DFT results

Crystal & Space group & System & Method & Remark & Result \\
\hline
Ag-Al compound AgAl & - & (100) thin film, ~9 Å thick ({110} of the parent cubic lattice), outermost Al replaced by Sn & HSE06 & doubtful & density of states within about 0.2 eV of the Fermi energy 0.317 states/eV per atom \\
Ag-Sn compound Ag$_5$Sn & Cmmm, No. 65 & (010) face, 6.0 Å thick film & vdW-DF2 & - & density of states within about 0.2 eV of the Fermi energy 0.368 states/eV per atom \\
Sc-Co-Al-Sn compound Sc$_3$CoAl$_3$Sn$_2$ & P$\bar{6}$2m, No. 189 & (10$\bar{1}$0) face, 12.0 Å thick film & vdW-DF3-opt1 & - & density of states within about 0.2 eV of the Fermi energy 0.570 states/eV per atom \\
Sc$_2$PTe$_2$ & R$\bar{3}$m, No. 166 & atomically thin sheet, 3 monolayers & r2SCAN+SOC & - & density of states within about 0.2 eV of the Fermi energy 0.464 states/eV per atom \\
titanium gallium carbide Ti$_6$GaC & R$\bar{3}$, No. 148 & - & LDA & - & density of states within about 0.2 eV of the Fermi energy 1.053 states/eV per atom \\
Ca-Mg-Rh compound Ca$_2$MgRh$_3$ & - & (10$\bar{1}$0) thin film, ~10 Å thick, indexed on the ordered crystal's axes, outermost Ca replaced by La & rev-vdW-DF2 & - & density of states within about 0.2 eV of the Fermi energy 0.798 states/eV per atom \\
CoPd2Ni5 & Immm & - & BEEF-vdW & - & density of states within about 0.2 eV of the Fermi energy 1.187 states/eV per atom; spin polarization near the Fermi level -71.35 %; maximum local spin moment 1.772 μB \\
Ti3FeRh2 & P4/mmm & (110) surface, 6.2 Å film & r2SCAN & doubtful & density of states within about 0.2 eV of the Fermi energy 0.813 states/eV per atom \\
lanthanum rhodium antimonide LaRhSb$_2$ & P4/nmm, No. 129 & - & HSEsol & - & density of states within about 0.2 eV of the Fermi energy 0.538 states/eV per atom \\
Ir3Co & P-6m2 & (11-20) surface, 8.1 Å film & optB88-vdW & - & density of states within about 0.2 eV of the Fermi energy 1.426 states/eV per atom; spin polarization near the Fermi level -17.75 %; maximum local spin moment 1.712 μB \\
Nb-Cu compound NbCu$_2$ & I4/mmm, No. 139 & - & r2SCAN & - & density of states within about 0.2 eV of the Fermi energy 0.707 states/eV per atom; average Fermi velocity 5.798 10⁵ m/s \\
W5Mo & C2/m & (110) surface, 6.0 Å film & optB88-vdW & - & density of states within about 0.2 eV of the Fermi energy 1.111 states/eV per atom \\
lanthanum palladium gallium germanide La$_3$PdGa$_3$Ge$_2$ & P$\bar{6}$2m, No. 189 & (10$\bar{1}$0) face, 6.3 Å thick film & r2SCAN & - & density of states within about 0.2 eV of the Fermi energy 0.375 states/eV per atom \\
Cr-Rh compound CrRh$_3$ & P6$_3$/mmc, No. 194 & - & PBEsol & - & density of states within about 0.2 eV of the Fermi energy 0.998 states/eV per atom; spin polarization near the Fermi level 23.63 %; maximum local spin moment 0.652 μB \\
CaAu3Zn3 & - & (0001) film, about 10 Å thick (on the ordered crystal's own axes), with La for the outermost Ca & PBEsol & doubtful & density of states within about 0.2 eV of the Fermi energy 0.352 states/eV per atom \\
calcium silver gallium sulfide CaAg$_2$GaS$_4$ & I$\bar{4}$2m, No. 121 & (100) face, 10.2 Å thick film & HSE06 & - & density of states within about 0.2 eV of the Fermi energy 0.359 states/eV per atom \\
La$_3$Te$_2$S & P$\bar{3}$m1, No. 164 & - & HSE12s & - & density of states within about 0.2 eV of the Fermi energy 0.557 states/eV per atom \\
Cr-Mn compound Cr$_2$Mn & P$\bar{3}$m1, No. 164 & - & BLYP & - & density of states within about 0.2 eV of the Fermi energy 1.438 states/eV per atom; average Fermi velocity 3.182 10⁵ m/s \\
Sr-Ag-Sn compound Sr$_2$Ag$_6$Sn & P$\bar{3}$m1, No. 164 & - & PBEsol & - & density of states within about 0.2 eV of the Fermi energy 0.445 states/eV per atom; modulus of rigidity (Hill average) 8.56 GPa; polycrystalline Young's modulus (Hill) 24.61 GPa; c$_{11}$ 82.55 GPa; c$_{12}$ 48.25 GPa; c$_{13}$ 61.10 GPa \\
gold copper germanide Au$_3$Cu$_2$Ge & P4/mmm, No. 123 & (110) face, 4.4 Å thick film & HSE12+SOC & doubtful & density of states within about 0.2 eV of the Fermi energy 0.227 states/eV per atom \\
ScHCl & R$\bar{3}$m, No. 166 & atomically thin sheet, 3 monolayers & LDA & - & density of states within about 0.2 eV of the Fermi energy 0.210 states/eV per atom \\
Ti-Au-Al compound Ti$_3$AuAl$_2$ & Cmmm, No. 65 & (010) face, 17.6 Å thick film & HSE06 & - & density of states within about 0.2 eV of the Fermi energy 0.666 states/eV per atom \\
cerium titanium germanide CeTiGe & I4/mmm, No. 139 & (100) face, 4.0 Å thick film & PBEsol & - & density of states within about 0.2 eV of the Fermi energy 3.541 states/eV per atom; spin polarization near the Fermi level 61.14 %; maximum local spin moment 0.936 μB \\
W-Pt-Cu compound WPt$_3$Cu$_2$ & P4/mmm, No. 123 & - & PBEsol & - & density of states within about 0.2 eV of the Fermi energy 0.576 states/eV per atom \\